formula & method & lowest optical phonon at the zone centre (negative if imaginary) [cm⁻¹] \\
\hline
sellaite (MgF2) & PET-OMAD-S (machine-learned potential) & -31.99 \\